Computed values

* zinc-blende HgSe in F-43m, (110) surface, 6.6 Å film: WC valence band maximum below the vacuum level 5.32 eV [experiment: HgSe (F-43m): ionisation energy 5.8 eV (photoelectric threshold)]
* CaCl$_{2}$, slab model of the (001) surface, about 10 Å thick, with Sr for the outermost Ca: DFT (PBEsol) valence band maximum below the vacuum level 6.23 eV
* Pb$_{2}$SeTe in R$\bar{3}$m, No. 166, (11$\bar{2}$0) facet, 9.0 Å film: HSE06 hybrid DFT valence band maximum below the vacuum level 5.17 eV
* Y2ClF in R3m, (11-20) surface, 7.4 Å film: DFT-LDA valence band maximum below the vacuum level 2.47 eV
* tetragonal GeO$_{2}$, (100) facet, 4.5 Å film: HSE06@PBE valence band maximum below the vacuum level 9.97 eV
* wurtzite AlP in P6$_{3}$mc, No. 186, (11$\bar{2}$0) facet, 5.8 Å film: r2SCAN+D3(BJ) valence band maximum below the vacuum level 6.02 eV
* Sn$_{3}$GeS$_{4}$, 2D form: DFT (PBE) (remark: doubtful) valence band maximum below the vacuum level 4.82 eV
* Mg$_{2}$SnSiN$_{4}$ in I$\bar{4}$, No. 82, (100) facet, 4.7 Å film: HSE06 hybrid DFT valence band maximum below the vacuum level 5.03 eV
* In$_{2}$CS in R3m, No. 160, (11$\bar{2}$0) facet, 7.7 Å film: rev-vdW-DF2 valence band maximum below the vacuum level 5.14 eV
* BP, (110) film, about 10 Å thick, with As for the outermost P: WC valence band maximum below the vacuum level 5.21 eV
* Cd$_{2}$Zn$_{3}$S$_{3}$Se$_{2}$ in R3m, No. 160, (11$\bar{2}$0) facet, 8.0 Å film: DFT-LDA valence band maximum below the vacuum level 6.08 eV
* RbF, slab model of the (001) surface, about 11 Å thick, with Ag for the outermost Rb: r2SCAN meta-GGA valence band maximum below the vacuum level 6.61 eV
* MgZnO$_{2}$ in P3m1, No. 156, (11$\bar{2}$0) facet, 4.9 Å film: DFT-LDA valence band maximum below the vacuum level 5.96 eV
* GaAlO$_{3}$ in R$\bar{3}$, No. 148, (0001) facet, 8.8 Å film: DFT (PBE) valence band maximum below the vacuum level 6.59 eV
* MgSiO3 in C2/m, (001) surface, 11.1 Å film: HSE06@PBE valence band maximum below the vacuum level 7.44 eV
* vacancy-ordered double perovskite Cs$_{2}$PbCl$_{6}$, (111) facet, 12.5 Å film: DFT (PBEsol) valence band maximum below the vacuum level 6.97 eV